Calculated properties

Compound & Space group & Case & Method & Remark & Result \\
\hline
monoclinic hafnium dioxide & P21/c & pair made of hafnium-site calcium and hafnium-site niobium, charge -2, spin 1/2, about C1 symmetry, nucleus: Hf with 7 O at 2.04 to 2.24 Å, 3.59 Å from the atom with the most spin & HSE06 & - & site spin magnetisation (Voronoi-cell integration) 0.001 electrons; d-projected spin magnetization within the atom's PAW sphere 0.001 electrons \\
α-cristobalite SiO2(101) with 4.9 single silanols per nm² & - & those unreacted O-H bonds that were held in place (5 per cell) around the step O-H* + Hf(MeCp)2Me(OMe) → O-Hf(MeCp)2Me* + MeOH, 1.6 nm² cell & finite-field PBEsol & not checked against measurements; the product may have lower forms; each bond is taken as a local mode & total IR absorption intensity of these bonds' stretches in the step's product state (E-field along the surface normal) 62 km/mol \\